Calculated properties

amorphous InGaZnO4, O atom (bonded to 2 In and 1 Zn; 2.50 Å from the defect) at interstitial H (charge +1; as a hydroxyl; nearest metals Zn at 2.5 Å, Ga at 2.5 Å, In at 2.6 Å, In at 3.4 Å and In at 3.4 Å)
functional: r²SCAN
remark: such values missed their lab check; a learned potential made the glass
¹⁷O NMR quadrupolar coupling parameter C_Q: 3.74 MHz
electric-field-gradient (EFG) asymmetry η: 0.80